Calculated properties

Calculations on tetragonal (P42/nmc) HfO2:Pr with Pr at a cation-site fraction of 18.8% and compensating V_O at an O-site fraction of 4.69% (stress-free, one quasi-random Hf26Pr6O61 cell) with r2SCAN+rVV10 (remark: the tetragonal cell is distorted, and is tetragonal only on average; nearer to cubic than to tetragonal) yield an effective coordination number of Pr of 7.4, a mean bond length of Pr of 2.418 Å, an effective coordination number of Hf of 6.5, a mean bond length of Hf of 2.132 Å, an effective coordination number of O of 3.3 and a mean bond length of O of 2.158 Å.